First-principles data

According to r²SCAN+rVV10, ordered Mn₂Ga₀.₅Al₂.₅(100) surface in #12 (11.8 Å film) has a work function of 4.63 eV.
According to r²SCAN, MoPtNi₂(100) surface in #119 (3.6 Å film) has a work function of 5.10 eV.